First-principles data

Calculations on a zinc-on-silicon antisite in stannite-type CZSiS (optimal growth conditions for forming the defect) with r2SCAN with HSE06 band edges (remark: further charges may be stable) yield a formation energy with Fermi level in mid gap of 0.77 eV.
With r2SCAN+rVV10 with HSE06 band edges, we obtain for an antimony-on-tellurium antisite in α-diantimony tritelluride (growth environment most conducive to this defect, lattice site 6c (0, 0, 0.21)) a formation energy with Fermi level in mid gap of 0.01 eV.
Calculations on scandium at the magnesium position in perovskite potassium trifluoromagnesate in Pm-3m, cubic (optimal growth conditions for forming the defect) with r2SCAN with HSE06 band edges yield a formation energy with Fermi level in mid gap of -1.86 eV.
With r2SCAN+rVV10 with HSE06 band edges, we obtain for hydrogen in an interstitial position in vacancy-ordered layered perovskite caesium bismuth bromide (optimal growth conditions for forming the defect) (remark: further charges may be stable) a formation energy with Fermi level in mid gap of 1.78 eV.